First-principles data

| Formula | Space group | System | Theory | Remark | Result |
|---|---|---|---|---|---|
| amorphous InGaZnO4 cooled from the melt at 270 K/ps | - | O atom (of a hydroxyl; neighbours Zn at 1.98 Å (which has 4 O), Zn at 1.99 Å (5 O), In at 2.13 Å (5 O); H at 1.030 Å; 1.03 Å from the defect) at interstitial H (charge +1; as a hydroxyl; nearest metals Zn at 2.4 Å, Zn at 2.5 Å, Zn at 2.6 Å, Ga at 2.6 Å and In at 2.6 Å) | LAK ΔSCF on r2SCAN geometries | a learned potential made the glass; without the cell's charged background, about 0.2 eV higher per unit of positive charge | E_B(O 1s) − ⟨E_B(O 1s, defect-free film)⟩ 0.99 eV |
| aqueous cleavage of the Si-F bond of Si(OSiH3)(OH)2-F (a cluster model of fluorinated SiO2) by water | - | 3 additional explicit water molecules, pure water, associative mechanism | PBE0-D3(BJ)/SMD//B3LYP-D4 | this method missed its lab check | effective activation Gibbs energy at 25 °C (maximum rise above the lowest preceding minimum, reactants included) 70.3 kJ/mol; per-bond log10 TST rate (rate in s⁻¹) in water alone at T = 25 °C 0.5 |
| SiGe (F-43m) with Ga on 1.56% of the Ge sites (3.7×10²⁰ cm⁻³) | - | ordered alloy, periodic array of neutral dopants, at the undoped r2SCAN lattice | r2SCAN meta-GGA | not checked against measurements | direction-averaged linear strain of the lattice at zero stress 0.007 %; dopant-induced linear strain normalized to dopant density 0.19 Å^3; calculated strain-induced band-gap shift (dopant lattice strain only) 0.000 eV |
| uncovered (111) face of rhodium | - | Si atom (in BrSi; bonded to Br, and to 3 Rh of the surface) of reacted SiBr4 (split into BrSi (on Rh) and 3 × Br (on Rh)), surface coverage 1.01 nm⁻² | RPBE ΔSCF on r2SCAN+rVV10 geometries | not checked against measurements; other products may be lower | ΔBE(Si 2p3/2) vs. Si bonded to 4 Br in gas-phase SiBr4, after adding the work function Φ of the adsorbate-free surface -4.66 eV |
| removal of one iodine atom from an isolated SiClBrI molecule to leave SiClBr | - | - | B2GP-PLYP-D3(BJ)//ωB97X-D3(BJ) | not checked against measurements | 0 K bond dissociation energy 1.48 eV |
| pristine α-Al2O3(0001) | - | reaction MoF6 → MoF5* + F* (dissociative adsorption), 1.37 nm² surface cell | HSE06-D3(BJ)//r2SCAN+rVV10 | r2SCAN+rVV10 missed its lab check on barriers; a barrierless path may exist; a lower path may exist; the path was followed in a higher electronic state; the saddle covers only part of the step; the saddle may be that of another motion; the surface has already gained unpaired spins | transition-state energy relative to the adsorbed state 0.87 eV |
| aqueous cleavage of the Si-O bond of Si(OH)3-OAs(OH)2 (a cluster model of arsenic-doped oxide) by acid hydrolysis with H3O⁺ | - | 3 additional explicit water molecules, 1 M etchant, associative mechanism | LC-ωPBE-D3(BJ)/SMD//B3LYP-D4 | this method missed its lab check; probably too high, as the hydronium must stay beside the bond | effective activation Gibbs energy at 25 °C (maximum rise above the lowest preceding minimum, reactants included) 79.0 kJ/mol; log10 of the per-bond transition state theory rate in s⁻¹ at 25 °C in 1 M etchant -1.0 |
| the reaction SiCl3F* → SiCl2F* + Cl* on Si-terminated C49-TiSi2(021) (axes a < c < b) | - | - | rev-vdW-DF2 | not checked against measurements | reaction energy with each species adsorbed separately -1.14 eV |
| NH2NH on Ru(0001) with 9.8 preadsorbed O atoms per nm² | - | surface cell area 1.02 nm² | rev-vdW-DF2 | this method missed its lab check on clean surfaces | formation energy w.r.t. NH3(g) + H2(g) 0.11 eV; shift in adsorption energy vs. the clean surface (positive if weaker) 0.07 eV |
| c-In2O3 | - | hydrogen–oxygen complex (H_i–O_i), charge -1, C3 symmetry, local vibrational mode: the 5th highest of 5, in a phonon gap | r2SCAN meta-GGA | its lab check passed, but had no case like this; may lie within the host's longitudinal optical band | harmonic ¹⁶O → ¹⁸O isotope shift for the defect O atom -2.0 cm⁻¹ |
| an O vacancy near the interface of amorphous SiO2 on amorphous InGaZnO4 | - | 5.9 Å into the amorphous SiO2 from interface 2, total charge 0, reaction: Si-Si + H2O → Si-OH + H-Si | RPBE | one path at one site in one model; not checked against measurements | ΔE‡ (forward) 2.00 eV; reverse activation energy 1.46 eV; reaction energy ΔE_r (E_FS − E_IS) 0.54 eV |
| HfZrO4 | Pc, No. 7 | silicon replacing hafnium (Si_Hf), ferroelectric orthorhombic phase with alternating (001) planes of Hf and Zr, q = -1, S = 1/2, near-C1 symmetry | PBEsol on HSE06 geometries | - | summed spin population Σρ(Hf) 0.03 electrons; summed spin population Σρ(O) 0.36 electrons; summed spin population Σρ(Si) 0.55 electrons; summed spin population Σρ(Zr) 0.06 electrons |